Calculated properties

DFT-PBEsol predicts that MgGa₂Al (space group Pnma) has a ρ of 4.40 g/cm3, a formation energy ΔE_cp relative to the most competing phases of 30 meV/atom and a DOS(E_F) of 0.35 per eV per atom.
DFT-PBEsol predicts that Ti₄TaN₄ (space group I4/m) has a ρ of 7.57 g/cm3, a formation energy ΔE_cp relative to the most competing phases of 35 meV/atom and a DOS(E_F) of 0.43 per eV per atom.
r2SCAN+U predicts that Mg2V3O8 (space group P63mc) has a ρ of 3.99 g/cm3 and a formation energy ΔE_cp relative to the most competing phases of 53 meV/atom.
r2SCAN+rVV10 gives Ba₆CeO₈ (space group Fm-3m) a ρ of 5.65 g/cm3, a formation energy ΔE_cp relative to the most competing phases of 33 meV/atom and an atomization energy per atom of 5.72 eV per atom.
DFT-r2SCAN predicts that L21 Co₂MnSn has a ρ of 9.19 g/cm3, a formation energy ΔE_cp relative to the most competing phases of -19 meV/atom, an atomization energy per atom of 4.12 eV per atom and a DOS(E_F) of 0.38 per eV per atom.
DFT-r2SCAN predicts that Zr₃MoN₆ (space group Cmc2₁) has a ρ of 6.06 g/cm3, a formation energy ΔE_cp relative to the most competing phases of 20 meV/atom and an atomization energy per atom of 6.51 eV per atom.
DFT-PBEsol predicts that Ba₆Ca₇ (space group R-3m) has a ρ of 2.79 g/cm3, a formation energy ΔE_cp relative to the most competing phases of 29 meV/atom and a DOS(E_F) of 1.13 per eV per atom.
r2SCAN+rVV10 predicts that NP-LaPdSn has a ρ of 8.33 g/cm3, a formation energy ΔE_cp relative to the most competing phases of 18 meV/atom, an atomization energy per atom of 5.03 eV per atom and a DOS(E_F) of 0.79 per eV per atom.
DFT-r2SCAN gives Y₃₆Ir₁₂CO₁₂ (space group P1) (spin-unpolarized) a ρ of 7.69 g/cm3, an atomization energy per atom of 6.17 eV per atom and a DOS(E_F) of 0.561 per eV per atom.
r2SCANh gives BaCu₁₆Cd₇Sn₈S₃₂ (space group I-42m) a ρ of 4.72 g/cm3 and a formation energy ΔE_cp relative to the most competing phases of 22 meV/atom.
rev-vdW-DF2 gives AcSnO (space group P4/nmm) a ρ of 7.93 g/cm3, a formation energy ΔE_cp relative to the most competing phases of -50 meV/atom and a DOS(E_F) of 0.23 per eV per atom.
DFT-r2SCAN gives CaTi(BO₃)₂ (space group R-3) a ρ of 3.27 g/cm3, a formation energy ΔE_cp relative to the most competing phases of 4 meV/atom and an atomization energy per atom of 6.64 eV per atom.